Computed values

Calculations on Al7 Fe2 La1 Mg1 [Pbam] with DFT (r2SCAN) (remark: metallic, and in good metals electrons carry most of the heat) yield a Pugh ratio (K/G) of 1.35, a compressional wave velocity of 6.52 km/s, a shear-wave speed cs of 3.98 km/s, a vm of 4.40 km/s, a Debye temperature (ΘD) of 507 K and a lower limit of lattice thermal conductivity of 1.2 W/(m·K).

Calculations on I6 Mg1 Mn2 [C2/m] with r2SCAN+U+rVV10 yield an average volume per atom of 34.2 Å3/atom.

With r2SCAN+rVV10, we obtain for CrO2Cl2 [P21] a hole mass along the b-axis of 4.0 m₀, a mh* (4° from a*) of 17 m₀ and a hole effective mass at 4° from the c axis of 30 m₀.

With DFT (r2SCAN), we obtain for Au3 Ho1 [Pmmn] a color coordinate L* of 82, a CIELAB a* of 0.00, a yellowness (b*) of 12 and a colour coordinate C* (CIELAB) of 12.

With r2SCAN+rVV10, we obtain for AuZnBi [R-3m] an ε2 at 0.5 eV excluding the intraband (Drude) term of 93, an ε2 at 0.75 eV excluding the intraband (Drude) term of 46, an ε2 at 1 eV excluding the intraband (Drude) term of 33, an ε2 at 1.25 eV excluding the intraband (Drude) term of 33, an ε2 at 1.5 eV excluding the intraband (Drude) term of 18 and an ε2 at 2 eV excluding the intraband (Drude) term of 18.

Calculations on Cu1 Ga4 Ir2 Sr1 [R-3m] with DFT (r2SCAN) yield a ΔEf of -0.43 eV per atom.

Calculations on Rb3(SO4)F [I4/mcm] with DFT (r2SCAN) yield a splitting of the top two valence bands of 0.00 eV.

Calculations on Ag5 As1 [Cm] with DFT (r2SCAN) yield a reflectivity (450 nm) of 64 %, a reflectivity (550 nm) of 70 %, a reflectivity (633 nm) of 70 % and a reflectivity (650 nm) of 69 %.

With DFT (r2SCAN), we obtain for Gd1 Ni1 P1 [P63/mmc] a real part of the dielectric constant at a wavelength of 633 nm of 2.6 and an ε2 at 633 nm of 11.

With r2SCAN+rVV10, we obtain for Ba1 Se4 Y2 [Cmcm] a ⟨q_Bader⟩(Ba) of 1.45 e, a ⟨q_Bader⟩(Y) of 1.97 e and a ⟨q_Bader⟩(Se) of -1.35 e.

With r2SCAN+rVV10 shifted to the HSE06 gap, we obtain for Br6 K2 Pt1 [C2/m] a static refractive index n(0) of 2.14, a high-frequency dielectric constant of 4.59, an optical constant n at 589 nm of 2.35, a static electronic birefringence of 0.012, a birefringence at 589 nm of 0.024 and an absorption threshold for vertical transitions at α = 1 μm⁻¹ of 2.52 eV.

With DFT (r2SCAN), we obtain for Ga1 Ru2 Zr1 [P4/mmm] a density of states at the Fermi level of 0.53 per eV per atom.